Q: What does DFT (LDA) give for the Al4 Sr1 (100) surface [I4/mmm] (film thickness 13.2 Å) (remark: doubtful: it includes the strain energy of another functional's geometry)?
A: The surface energy per unit area is 0.9 J/m2.

Task: estimate the DFT-PBEsol result for Co1 Cu1 [P-3m1].
Answer: electronic density of states near the Fermi level (within about 0.2 eV) 0.580 states/eV per atom, Fermi velocity averaged over the Fermi surface 4.497 10⁵ m/s, spin polarization near the Fermi level -43.63 %, Voigt–Reuss–Hill shear modulus 79.54 GPa, polycrystalline Young's modulus (Hill) 209.9 GPa and stiffness matrix element C11 322.8 GPa

Q: What does DFT-PBE give for the manganese ditelluride (001) surface [Pa-3] (film thickness 12.8 Å)?
A: The surface energy per unit area is 0.3 J/m2.

Q: What does EAM (force field) give for Fe3Co2Ni [P4/mmm]?
A: The Voigt–Reuss–Hill shear modulus is 59.00 GPa, the polycrystalline Young's modulus (Hill) is 158.3 GPa, the stiffness matrix element C11 is 191.4 GPa, the stiffness matrix element C12 is 153.6 GPa, the stiffness matrix element C13 is 153.7 GPa and the stiffness matrix element C33 is 191.7 GPa.